Calculated properties

Zr3Cu2 (I4/mmm, tetragonal) / r²SCAN+SOC / near-Fermi-level density of states (DOS, window half-width ≈ 0.2 eV): 0.738 states/eV per atom
Cu5Al (F-43m, cubic) / PBEsol / near-Fermi-level density of states (DOS, window half-width ≈ 0.2 eV): 0.444 states/eV per atom / Drude plasma energy ħω_p averaged over directions: 7.469 eV / orientation-averaged ρλ product: 7.662 10⁻¹⁶ Ω m²
yuanjiangite (AuSn), uniaxial [0001] strain of +0.5% / GAM (remark: without LO-TO splitting) / ω_max(Γ): 120 1/cm
La3Zn3Si2Ge (R32, rhombohedral) / optB88-vdW / average volume per atom: 23.3 Å³ per atom
CaCu2SeS (C2/m, monoclinic) / PBEsol / average volume per atom: 17.7 Å³ per atom
Li2AgPSe2S2 (Fmm2) / r²SCAN+D4 / orientationally averaged effective hole mass (harmonic average): 0.956 m_0 / highest zone-center phonon frequency of the computed cell: 511.8 1/cm
VNb2TaC4 (Pmmm, orthorhombic) / r²SCAN-L / average volume per atom: 10.8 Å³ per atom
FeGa2 (Pmmm, orthorhombic) / BLYP / average volume per atom: 16.5 Å³ per atom
AgAlSe2 (P-4m2, tetragonal), +1.5% biaxial strain parallel to (001), zero out-of-plane strain / PBEsol+D3(BJ) / strain energy: 4.287 meV/atom / average in-plane stress (tensile positive): 1.945 GPa
ZrRu2Sb (P4/mmm) / r2SCAN / near-Fermi-level density of states (DOS, window half-width ≈ 0.2 eV): 0.366 states/eV per atom / average Fermi velocity: 4.488 10⁵ m/s / Drude plasma energy ħω_p averaged over directions: 3.660 eV / Drude ħω_p (ab-plane component): 2.717 eV / Drude ħω_p (c-axis component): 5.043 eV / orientation-averaged ρλ product: 20.00 10⁻¹⁶ Ω m²
Mo2IrRu5Al4 (I4/mmm, tetragonal) / optPBE-vdW / near-Fermi-level density of states (DOS, window half-width ≈ 0.4 eV): 0.520 states/eV per atom / mixing energy relative to MoIr3Al2 and MoRu3Al2 in the P4/mmm structure: -22.64 meV/atom
NaLaTe2 (R-3m) / PBEsol+D3(BJ) / frequency of the lowest Γ-point optical mode (negative values denote imaginary frequencies): 97.24 1/cm
FrYTe2 (P63/mmc, hexagonal) / HISS / calculated band-gap energy: 2.33 eV
AlScN2 (C2/m), +1.5% biaxial strain in the (100) plane / r2SCAN / cell parameter a: 15.71 Å / cell parameter along the b axis: 3.078 Å / c-axis length: 5.366 Å / calculated density: 4.071 g/cm^3 / average distance from each atom to its closest neighbor: 2.121 Å / shortest Al nearest-neighbour distance: 2.061 Å
CsN3 (R-3m, rhombohedral) / SG4 (remark: without LO-TO splitting) / ω_max(Γ): 2179 1/cm; vs experiment: CsN3 (I4/mcm): highest zone-centre phonon 2022 cm⁻¹ (azide antisymmetric stretch (nu3), infrared active)
ScAlIn (F-43m) / SevenNet-l3i5 (machine-learned potential) / ΔHf: -0.22 eV per atom